DFT results

We ran PET-OMAD-S (machine-learned potential) on C4Hf3V [No. 221] and found that its formation energy is -0.79 eV per atom.
We ran RPA@r²SCAN on half-Heusler IrSnTa and found that its formation energy is -0.59 eV per atom.